Relaxed structures from a DFT study of W on C's site at the 30° Shockley partial in C (Fd-3m)

They can include metastable forms and reference structures, such as a clean host or a free molecule. Learned potentials proposed many of the starting structures, and made any amorphous part.

The defect in the perfect supercell (C575W, charge +1, net moment 1 μB), relaxed in r2SCAN:
576
Lattice="13.0796 -12.3316 0 13.0796 12.3316 0 0 0 10.0687" pbc="T T T"
C 13.08 -10.788 0.001
C 14.531 -10.277 0.001
C 10.172 -8.728 0.001
C 14.527 -8.737 0.001
C 11.624 -8.218 0.001
C 15.977 -8.227 0.001
C 7.266 -6.675 0
C 11.622 -6.678 0
C 15.97 -6.686 0.003
C 8.718 -6.163 0
C 13.073 -6.166 0.001
C 17.416 -6.175 0.007
C 8.718 -4.623 0
C 13.069 -4.624 0.001
C 17.375 -4.624 0.027
C 5.815 -4.109 0
C 10.169 -4.11 0
C 14.517 -4.11 0.003
C 18.803 -4.114 0.027
C 5.814 -2.568 0
C 10.17 -2.57 0
C 14.522 -2.568 0.001
C 23.263 -2.563 0.013
C 18.864 -2.549 0.002
C 2.91 -2.055 0
C 7.266 -2.056 0
C 11.623 -2.057 0
C 15.974 -2.051 0.002
C 20.319 -1.97 0.027
C 2.908 -0.514 0
C 7.266 -0.516 0
C 11.625 -0.518 0
C 15.979 -0.51 0.001
C 20.323 -0.453 0.027
C 24.711 -0.507 0.002
C 0.004 0.003 0.001
C 4.36 -0.002 0
C 8.72 -0.004 0
C 13.078 -0.002 0
C 17.431 0.01 0.002
C 21.8 0.025 0.007
C 4.358 1.538 0
C 8.721 1.536 0
C 13.081 1.538 0
C 17.435 1.55 0.001
C 21.799 1.559 0.003
C 5.812 2.05 0.001
C 10.177 2.044 0.001
C 14.533 2.055 0
C 18.887 2.07 0.003
C 23.254 2.066 0.001
C 5.808 3.588 0.002
C 10.183 3.58 0.004
C 14.537 3.596 0
C 18.89 3.606 0.001
C 7.266 4.1 0.003
C 11.636 4.1 0.002
C 15.988 4.112 0
C 20.345 4.118 0.001
C 7.264 5.639 0.013
C 11.643 5.64 0.004
C 15.991 5.653 0
C 8.761 6.099 0.045
C 13.093 6.161 0.002
C 17.442 6.169 0
C 13.098 7.704 0.004
C 17.443 7.71 0
C 10.249 8.204 0.045
C 14.545 8.221 0.001
C 14.538 9.763 0
C 11.636 10.28 0.002
C 8.891 7.586 0.228
C 12.352 -10.274 1.259
C 12.35 -8.733 1.259
C 16.708 -8.738 1.26
C 9.445 -8.215 1.259
C 13.801 -8.222 1.26
C 9.444 -6.676 1.259
C 13.798 -6.681 1.26
C 18.156 -6.686 1.261
C 6.54 -6.162 1.259
C 10.896 -6.164 1.259
C 15.247 -6.168 1.262
C 6.541 -4.622 1.258
C 10.895 -4.624 1.259
C 15.235 -4.625 1.267
C 19.605 -4.635 1.262
C 7.992 -4.109 1.258
C 12.345 -4.111 1.26
C 16.675 -4.11 1.273
C 21.081 -4.116 1.3
C 3.637 -2.568 1.259
C 7.992 -2.569 1.258
C 12.348 -2.571 1.259
C 16.696 -2.565 1.263
C 21.078 -2.552 1.262
C 5.088 -2.055 1.259
C 9.445 -2.057 1.258
C 13.799 -2.055 1.26
C 18.151 -2.045 1.264
C 22.531 -2.048 1.263
C 0.73 -0.512 1.26
C 5.087 -0.515 1.259
C 9.446 -0.517 1.259
C 13.803 -0.515 1.259
C 18.156 -0.5 1.263
C 22.528 -0.503 1.261
C 2.182 0.001 1.259
C 6.54 -0.003 1.259
C 10.9 -0.006 1.259
C 15.255 0.002 1.26
C 19.606 0.034 1.273
C 23.982 0.006 1.26
C 2.179 1.541 1.259
C 6.539 1.536 1.259
C 10.903 1.532 1.26
C 15.258 1.543 1.259
C 23.98 1.547 1.26
C 19.611 1.564 1.267
C 7.993 2.047 1.26
C 12.356 2.049 1.259
C 3.631 2.053 1.259
C 16.71 2.06 1.26
C 21.07 2.068 1.262
C 7.996 3.584 1.263
C 12.36 3.589 1.26
C 16.713 3.601 1.259
C 21.071 3.606 1.26
C 5.082 4.105 1.26
C 9.461 4.078 1.274
C 13.812 4.107 1.259
C 18.165 4.118 1.26
C 9.473 5.597 1.287
C 13.817 5.649 1.26
C 18.168 5.657 1.259
C 10.925 6.148 1.27
C 6.534 6.158 1.263
C 15.267 6.166 1.259
C 10.96 7.7 1.287
C 15.269 7.708 1.26
C 12.389 8.218 1.274
C 16.719 8.223 1.259
C 12.365 9.764 1.263
C 13.814 10.279 1.26
C 13.079 -10.789 2.518
C 14.532 -10.276 2.518
C 10.171 -8.731 2.518
C 14.529 -8.736 2.518
C 11.623 -8.219 2.518
C 15.982 -8.223 2.518
C 7.266 -6.675 2.518
C 11.621 -6.679 2.518
C 15.978 -6.682 2.518
C 8.718 -6.163 2.517
C 13.072 -6.166 2.518
C 17.432 -6.168 2.519
C 8.717 -4.623 2.517
C 13.068 -4.625 2.52
C 17.425 -4.626 2.52
C 5.816 -4.109 2.517
C 10.169 -4.11 2.517
C 14.517 -4.111 2.521
C 18.884 -4.111 2.519
C 5.814 -2.568 2.517
C 10.17 -2.57 2.517
C 14.523 -2.569 2.519
C 18.887 -2.566 2.517
C 23.26 -2.567 2.521
C 2.911 -2.054 2.518
C 7.266 -2.056 2.517
C 11.622 -2.058 2.517
C 15.976 -2.052 2.52
C 20.343 -2.047 2.519
C 2.909 -0.513 2.517
C 7.266 -0.516 2.517
C 11.625 -0.519 2.517
C 15.98 -0.51 2.519
C 20.342 -0.501 2.52
C 24.709 -0.511 2.518
C 0.003 0.002 2.518
C 4.361 -0.001 2.517
C 8.72 -0.005 2.518
C 13.078 -0.003 2.517
C 17.432 0.007 2.52
C 21.798 0.008 2.519
C 4.359 1.54 2.518
C 8.721 1.534 2.518
C 13.081 1.537 2.517
C 17.436 1.549 2.519
C 21.798 1.55 2.518
C 10.178 2.04 2.521
C 5.812 2.051 2.518
C 14.533 2.054 2.517
C 18.888 2.07 2.521
C 23.252 2.06 2.518
C 5.811 3.592 2.518
C 10.183 3.574 2.524
C 14.537 3.595 2.517
C 18.89 3.607 2.519
C 7.267 4.102 2.519
C 11.636 4.098 2.521
C 15.989 4.112 2.517
C 20.345 4.118 2.518
C 7.267 5.644 2.521
C 11.644 5.64 2.523
C 15.992 5.653 2.517
C 8.727 6.149 2.526
C 13.095 6.161 2.521
C 17.443 6.17 2.517
C 8.728 7.701 2.546
C 13.105 7.705 2.524
C 17.445 7.71 2.517
C 10.191 8.22 2.526
C 14.549 8.221 2.521
C 14.541 9.764 2.518
C 11.634 10.279 2.519
C 12.352 -10.275 3.776
C 12.35 -8.734 3.776
C 16.71 -8.737 3.776
C 9.444 -8.217 3.776
C 13.803 -8.221 3.776
C 9.444 -6.677 3.776
C 13.8 -6.681 3.776
C 18.161 -6.683 3.776
C 6.54 -6.161 3.776
C 10.895 -6.165 3.776
C 15.252 -6.167 3.776
C 6.541 -4.622 3.776
C 10.893 -4.624 3.776
C 15.248 -4.625 3.776
C 19.616 -4.627 3.776
C 7.992 -4.109 3.776
C 12.343 -4.111 3.776
C 16.702 -4.11 3.776
C 21.074 -4.112 3.776
C 3.638 -2.568 3.776
C 7.992 -2.569 3.776
C 12.347 -2.571 3.776
C 16.705 -2.567 3.776
C 21.074 -2.565 3.776
C 5.089 -2.055 3.776
C 9.444 -2.057 3.776
C 13.799 -2.055 3.776
C 18.16 -2.052 3.776
C 22.529 -2.051 3.776
C 0.73 -0.512 3.776
C 5.087 -0.514 3.776
C 9.446 -0.518 3.776
C 13.802 -0.515 3.776
C 18.161 -0.508 3.776
C 22.527 -0.508 3.776
C 2.182 0.001 3.776
C 6.54 -0.002 3.776
C 10.9 -0.008 3.776
C 15.254 0.002 3.776
C 19.615 0.009 3.776
C 23.981 0.004 3.776
C 2.179 1.541 3.776
C 6.54 1.538 3.776
C 10.904 1.528 3.776
C 15.258 1.543 3.776
C 23.979 1.545 3.776
C 19.616 1.552 3.776
C 7.994 2.048 3.776
C 12.357 2.047 3.776
C 3.632 2.054 3.776
C 16.71 2.061 3.776
C 21.071 2.063 3.776
C 7.995 3.588 3.776
C 12.362 3.587 3.776
C 16.713 3.601 3.776
C 21.071 3.603 3.776
C 5.084 4.107 3.776
C 9.453 4.094 3.776
C 13.814 4.106 3.776
C 18.165 4.119 3.776
C 9.455 5.637 3.776
C 13.819 5.648 3.776
C 18.167 5.658 3.776
C 6.537 6.161 3.776
C 10.911 6.158 3.776
C 15.269 6.166 3.776
C 10.916 7.704 3.776
C 15.274 7.708 3.776
C 12.37 8.22 3.776
C 16.721 8.223 3.776
C 12.362 9.764 3.776
C 13.813 10.278 3.776
C 13.079 -10.789 5.034
C 14.532 -10.276 5.034
C 10.171 -8.731 5.034
C 14.529 -8.736 5.034
C 11.623 -8.219 5.034
C 15.982 -8.223 5.034
C 7.266 -6.675 5.034
C 11.621 -6.679 5.034
C 15.978 -6.682 5.033
C 8.718 -6.163 5.034
C 13.072 -6.166 5.033
C 17.432 -6.168 5.032
C 8.717 -4.623 5.034
C 13.068 -4.625 5.032
C 17.425 -4.626 5.032
C 5.816 -4.109 5.035
C 10.169 -4.11 5.034
C 14.517 -4.111 5.03
C 18.884 -4.111 5.032
C 5.814 -2.568 5.034
C 10.17 -2.57 5.034
C 14.523 -2.569 5.032
C 18.887 -2.566 5.035
C 23.26 -2.567 5.031
C 2.911 -2.054 5.034
C 7.266 -2.056 5.034
C 11.622 -2.058 5.034
C 15.976 -2.052 5.032
C 20.343 -2.047 5.032
C 2.909 -0.513 5.034
C 7.266 -0.516 5.034
C 11.625 -0.519 5.035
C 15.98 -0.51 5.032
C 20.342 -0.501 5.032
C 24.709 -0.511 5.034
C 0.003 0.002 5.034
C 4.361 -0.001 5.034
C 8.72 -0.005 5.034
C 13.078 -0.003 5.034
C 17.432 0.007 5.032
C 21.798 0.008 5.032
C 4.359 1.54 5.034
C 8.721 1.534 5.033
C 13.081 1.537 5.034
C 17.436 1.549 5.032
C 21.798 1.55 5.033
C 10.178 2.04 5.03
C 5.812 2.051 5.034
C 14.533 2.054 5.034
C 18.888 2.07 5.03
C 23.252 2.06 5.034
C 5.811 3.592 5.034
C 10.183 3.574 5.027
C 14.537 3.595 5.034
C 18.89 3.607 5.032
C 7.267 4.102 5.033
C 11.636 4.098 5.031
C 15.989 4.112 5.034
C 20.345 4.118 5.033
C 7.267 5.644 5.031
C 11.644 5.64 5.029
C 15.992 5.653 5.034
C 8.727 6.149 5.025
C 13.095 6.161 5.031
C 17.443 6.17 5.035
C 8.728 7.701 5.005
C 13.105 7.705 5.027
C 17.445 7.71 5.035
C 10.191 8.22 5.025
C 14.549 8.221 5.03
C 14.541 9.764 5.033
C 11.634 10.279 5.033
C 12.353 -10.274 6.292
C 12.35 -8.733 6.292
C 16.708 -8.738 6.292
C 9.445 -8.215 6.292
C 13.801 -8.222 6.292
C 9.444 -6.676 6.292
C 13.798 -6.681 6.291
C 18.156 -6.686 6.29
C 6.54 -6.162 6.293
C 10.896 -6.164 6.293
C 15.247 -6.168 6.289
C 6.541 -4.622 6.293
C 10.895 -4.624 6.293
C 15.235 -4.625 6.284
C 19.605 -4.635 6.289
C 7.992 -4.109 6.293
C 12.345 -4.111 6.292
C 16.675 -4.11 6.278
C 21.081 -4.117 6.251
C 3.636 -2.568 6.293
C 7.992 -2.569 6.293
C 12.348 -2.571 6.292
C 16.696 -2.565 6.288
C 21.078 -2.552 6.289
C 5.088 -2.055 6.293
C 9.445 -2.057 6.293
C 13.799 -2.055 6.292
C 18.151 -2.045 6.288
C 22.531 -2.048 6.288
C 0.73 -0.512 6.292
C 5.087 -0.515 6.293
C 9.446 -0.517 6.293
C 13.803 -0.515 6.292
C 18.156 -0.5 6.288
C 22.528 -0.503 6.29
C 2.182 0.001 6.292
C 6.54 -0.003 6.293
C 10.9 -0.006 6.293
C 15.255 0.002 6.292
C 19.606 0.034 6.278
C 23.982 0.006 6.291
C 2.179 1.541 6.292
C 6.539 1.536 6.292
C 10.903 1.532 6.292
C 15.258 1.543 6.292
C 23.98 1.547 6.292
C 19.611 1.564 6.284
C 7.993 2.047 6.292
C 12.356 2.049 6.292
C 3.631 2.053 6.292
C 16.71 2.06 6.292
C 21.07 2.068 6.289
C 7.996 3.584 6.288
C 12.36 3.589 6.291
C 16.713 3.601 6.292
C 21.071 3.606 6.291
C 5.082 4.105 6.292
C 9.461 4.078 6.278
C 13.812 4.107 6.292
C 18.165 4.118 6.292
C 9.473 5.597 6.265
C 13.817 5.649 6.291
C 18.168 5.657 6.293
C 10.925 6.148 6.281
C 6.534 6.158 6.288
C 15.267 6.166 6.292
C 10.96 7.7 6.265
C 15.269 7.708 6.292
C 12.389 8.218 6.278
C 16.719 8.223 6.293
C 12.365 9.764 6.288
C 13.814 10.279 6.292
C 8.891 7.586 7.323
C 15.97 -6.686 7.548
C 17.416 -6.175 7.544
C 17.375 -4.624 7.525
C 14.517 -4.11 7.549
C 18.803 -4.114 7.525
C 23.263 -2.563 7.539
C 18.864 -2.549 7.549
C 15.973 -2.051 7.549
C 20.319 -1.97 7.525
C 20.323 -0.453 7.525
C 24.711 -0.507 7.55
C 17.431 0.01 7.549
C 21.8 0.025 7.544
C 21.799 1.559 7.548
C 18.887 2.07 7.549
C 10.183 3.58 7.548
C 7.266 4.1 7.549
C 11.636 4.1 7.55
C 7.264 5.64 7.539
C 11.643 5.64 7.548
C 8.761 6.099 7.507
C 13.093 6.161 7.55
C 13.098 7.704 7.548
C 10.249 8.204 7.506
C 11.636 10.28 7.549
C 13.08 -10.788 7.551
C 14.531 -10.277 7.551
C 10.172 -8.728 7.551
C 14.527 -8.737 7.551
C 11.624 -8.217 7.551
C 15.977 -8.227 7.55
C 7.266 -6.675 7.551
C 11.622 -6.678 7.551
C 8.718 -6.163 7.551
C 13.073 -6.166 7.551
C 8.718 -4.623 7.551
C 13.069 -4.624 7.55
C 5.815 -4.109 7.552
C 10.169 -4.11 7.551
C 5.814 -2.568 7.551
C 10.17 -2.57 7.551
C 14.522 -2.568 7.55
C 2.91 -2.055 7.551
C 7.266 -2.056 7.552
C 11.623 -2.057 7.551
C 2.908 -0.514 7.551
C 7.266 -0.516 7.551
C 11.625 -0.518 7.551
C 15.979 -0.51 7.55
C 0.004 0.003 7.55
C 4.36 -0.002 7.551
C 8.72 -0.004 7.551
C 13.078 -0.002 7.551
C 4.358 1.538 7.551
C 8.721 1.536 7.551
C 13.081 1.538 7.551
C 17.435 1.55 7.55
C 5.812 2.05 7.551
C 10.177 2.044 7.551
C 14.533 2.055 7.551
C 23.254 2.066 7.55
C 5.808 3.588 7.55
C 14.537 3.596 7.551
C 18.89 3.606 7.551
C 15.988 4.112 7.551
C 20.345 4.118 7.551
C 15.991 5.653 7.551
C 17.442 6.169 7.551
C 17.443 7.71 7.551
C 14.545 8.221 7.551
C 14.538 9.763 7.551
C 12.356 -10.269 8.81
C 12.352 -8.73 8.81
C 16.7 -8.747 8.81
C 9.445 -8.215 8.81
C 13.802 -8.22 8.81
C 9.444 -6.676 8.81
C 13.798 -6.68 8.81
C 18.13 -6.718 8.81
C 6.54 -6.162 8.81
C 10.896 -6.164 8.81
C 15.248 -6.168 8.81
C 19.304 -4.713 8.81
C 6.541 -4.622 8.81
C 10.895 -4.624 8.81
C 15.237 -4.624 8.81
C 7.992 -4.109 8.81
C 12.345 -4.111 8.81
C 16.677 -4.107 8.81
W 21.058 -4.1 8.81
C 3.636 -2.568 8.81
C 7.992 -2.569 8.81
C 12.348 -2.57 8.81
C 16.693 -2.564 8.81
C 21.051 -2.243 8.81
C 5.088 -2.055 8.81
C 9.445 -2.057 8.81
C 13.799 -2.055 8.81
C 18.145 -2.041 8.81
C 22.552 -1.998 8.81
C 0.728 -0.513 8.81
C 5.087 -0.515 8.81
C 9.446 -0.517 8.81
C 13.803 -0.514 8.81
C 18.154 -0.498 8.81
C 22.549 -0.467 8.81
C 2.18 -0.001 8.81
C 6.54 -0.002 8.81
C 10.9 -0.005 8.81
C 15.255 0.002 8.81
C 19.604 0.032 8.81
C 23.993 0.024 8.81
C 2.177 1.538 8.81
C 6.539 1.538 8.81
C 10.903 1.533 8.81
C 15.258 1.543 8.81
C 19.612 1.562 8.81
C 23.986 1.557 8.81
C 3.627 2.048 8.81
C 7.994 2.05 8.81
C 12.356 2.05 8.81
C 16.71 2.061 8.81
C 21.07 2.068 8.81
C 7.996 3.59 8.81
C 12.36 3.59 8.81
C 16.713 3.601 8.81
C 21.071 3.605 8.81
C 5.069 4.089 8.81
C 9.457 4.092 8.81
C 13.812 4.107 8.81
C 18.165 4.117 8.81
C 9.473 5.624 8.81
C 13.816 5.649 8.81
C 18.167 5.657 8.81
C 6.494 6.121 8.81
C 10.921 6.151 8.81
C 15.267 6.166 8.81
C 10.934 7.691 8.81
C 15.269 7.708 8.81
C 12.374 8.217 8.81
C 16.718 8.223 8.81
C 12.36 9.762 8.81
C 13.811 10.277 8.81
